Simulation summary

solid Hf(C7H13N2)2(NMe2)2 (C7H13N2 has SMILES CN=C(C)C=C(C)[N-]C), molecular crystal, space group P21/c, Z = 4 in the primitive cell, hypothetical structure based on the Zr analogue by rev-vdW-DF2 -> Hf-N bond length (avg.) 2.200 Å, shortest intermolecular H···H distance 2.09 Å, shortest C···H contact between neighbouring molecules 2.79 Å, shortest intermolecular C···C distance 3.49 Å
solid Hf(C14H24N)(C7H7) (C14H24N has SMILES Cc1c(C(C)(C)C)[n-]c(C(C)(C)C)c1C, C7H7 has SMILES C1=CC=C[CH-]C=C1), molecular crystal, space group P212121, 4 formula units per primitive cell, hypothetical packing copied from the Zr analogue by rev-vdW-DF2 -> Hf-N bond length (avg.) 2.303 Å, Hf-C bond length (avg.) 2.376 Å, shortest intermolecular H···H distance 2.22 Å, shortest C···H contact between neighbouring molecules 2.82 Å, shortest intermolecular C···C distance 3.49 Å